transition-state theory on r2SCAN+rVV10 run on amorphous SiO2 with 4.1 OH per nm², reaction Mo(CO)6 → Mo(CO)5* + CO at a full inhibitor layer of butyl(dimethylamino)dimethylsilane (bound by SiMe2(nBu)(NMe2) + H* → SiC6H15* + C2H7N; 2.1 per nm²), 1.45 nm² cell, gas at 10 Pa (remark: not checked against measurements; one patch of a glass that a learned potential made; the slab has a lower form; with estimated vibrations) finished: log10 of the site-normalized net reaction rate in s⁻¹ at 150 °C, with competing channels neglected = -15.7, log10 of the site-normalized net reaction rate in s⁻¹ at 250 °C, with competing channels neglected = -12.8, log10 of the site-normalized net reaction rate in s⁻¹ at 350 °C, with competing channels neglected = -10.8